Simulation summary

According to DFT-PBEsol, Sn at the Σ13 (510)[001] symmetric tilt grain boundary in bcc Mo (one solute atom per 0.76 nm²) (remark: the same calculation in r2SCAN missed its lab check) has a segregation energy at the most stable site, relative to a substitutional site in bulk Mo (negative = favorable segregation) of -1.18 eV.
At the DFT (r2SCAN) level, Ru at the coincidence interface of Mo(110) with β-Si3N4(0001) (one solute atom per 1.05 nm², matched at 15:2 surface cells, rotated by 19.5°, Si3N4 strained by 3.6% and 1.5%) (remark: not checked against measurements; an idealized interface, with no sites tried inside the Si3N4) shows a segregation energy at the most stable site, relative to a substitutional site in bulk Mo (negative = favorable segregation) of -1.38 eV.
According to DFT (r2SCAN), In at the coincidence interface of Mo(001) with TiN(001) (substituting on the most open Mo site, one solute atom per 0.79 nm², matched at 8:9 surface cells, rotated by 45°, TiN strained by -0.7% and -0.7%) (remark: not checked against measurements; an idealized interface, with no sites tried inside the TiN) has a segregation energy relative to a substitutional site in bulk Mo (negative = favorable segregation) of -0.40 eV.